Computed values

compound & method & remark & formation energy w.r.t. Al(s) + CH$_4$(g) + NH$_3$(g) + HCl(g) + H$_2$(g) [eV] \\
\hline
surface-bound Al(N(CH$_3$)$_2$)Cl on the (110) facet of Al$_3$Ta terminated by aluminum atoms & RPBE//rev-vdW-DF2 & the same calculation in rev-vdW-DF2 missed its lab check & 0.20 \\